* ordered Sc0.5In0.5N in R-3m, no. 166: PET-MAD-S 1.6 (machine-learned potential) lowest optical phonon frequency at Γ (imaginary shown as negative) 155.7 cm⁻¹
* As2Te3 in C2/m, neutral Te vacancy (site 1 of 3), 30-atom cell, Te-rich: PET-OMat-S (machine-learned potential) (remark: doubtful: it includes the strain energy of another functional's geometry) defect formation enthalpy ΔH_f 1.00 eV
* Ga2Al2N3P in P3m1, Si substituting for P, 1 in 4: PET-OMat-S (machine-learned potential) energy of substitution 1.42 eV
* In3GaAl2Sb6 in P-4m2, no. 115, neutral vacancy on the aluminum sublattice, 24-atom cell: DFT-PBEsol (remark: doubtful) net spin magnetization integrated over the cell 0.003 μB, highest spin moment of any atom 0.000 μB
* Heusler LiPd2Ge: DFT-PBEsol density of states within about 0.4 eV of the Fermi energy 0.439 states/eV per atom
* ordered In0.5Ga0.5AlO3 in R3, no. 146: LAK (remark: doubtful) hole eff. mass (directional harmonic avg.) 1.803 mₑ
* ordered Ge0.125Si0.875 in P3m1, no. 156: DFT-PBE calculated maximum bandgap in the neighbourhood of the Fermi energy 0.402 eV, calculated gap between the highest occupied and lowest unoccupied levels 0.402 eV
* RbAuS in Cmcm, (100) surface, 6.6 Å film: PBEsol+D3(BJ) electron affinity (EA) 2.42 eV
* Na2NBr in P-6m2, no. 187, oxygen at the nitrogen position, 1 in 8: SevenNet-l3i5 (machine-learned potential) energy of substitution -1.79 eV
* NbV2SnO8 in Immm, no. 71: r2SCAN+rVV10 total magnetic moment per atom 0.25 μB per atom
* HfNbGe4 in F222, no. 22: DFT-PBEsol density of states within about 0.4 eV of the Fermi energy 0.302 states/eV per atom
* Pt2Pd4Si3 in Amm2, no. 38: TPSS (remark: doubtful) density of states within about 0.4 eV of the Fermi energy 0.205 states/eV per atom
* Zr2NbN3(010) slab in Immm, no. 71, 4.5 Å film: DFT-PBEsol calculated band gap 0.00 eV
* AlCu in R-3m, no. 166, neutral vacancy on the aluminum sublattice, 32-atom cell: DFT-PBE mean outward NN displacement Δr around the defect -0.017 Å, maximum atomic displacement in the host lattice 0.057 Å
* MgSnCdZnO4 in Pmmm: DFT (LDA) density of states within about 0.4 eV of the Fermi energy 0.122 states/eV per atom
* ordered Mg0.5Cd0.25Zn0.25O in P3m1, no. 156: SCAN (remark: doubtful: it includes the strain energy of another functional's geometry) enthalpy of formation -2.15 eV per atom
* HfZr5N6 in Pmmm, no. 47, phosphorus at the nitrogen position (site 4 of 4), 1 in 12: DFT-PBE (remark: doubtful: it includes the strain energy of another functional's geometry) energy of substitution 2.81 eV
* ordered Cd0.2Mg0.5Hg0.3S0.8Te0.1Se0.1 in Pm, no. 6: DFT-PBEsol electron effective mass m* 0.13 mₑ
* alpha-vanadium(V) oxide(010) slab, 5.8 Å film: DFT-PBEsol average nearest-neighbour interatomic distance 1.695 Å, film thickness measured between the outermost atomic centers 4.382 Å, minimum interatomic distance 1.591 Å
* ordered Sn0.5Ge0.5 in Imm2, no. 44: DFT-PBE V/N 29.9 Å3/atom
* ordered Ta0.5Nb0.5N in Pmm2, no. 25: DFT (LDA) density of states within about 0.4 eV of the Fermi energy 0.098 states/eV per atom
* yttrium hexaboride in Pm-3m, no. 221, neutral nitrogen interstitial defect, 28-atom cell: DFT-PBEsol density of states within about 0.4 eV of the Fermi energy 0.150 states/eV per atom
* SnSeS(110) slab in Imma, no. 74, 8.0 Å film: DFT-PBE electron affinity (EA) 5.05 eV
* GaAlN2 in P3m1, (11-20) surface, 6.3 Å film: DFT-PBEsol ionization potential (IP) 5.91 eV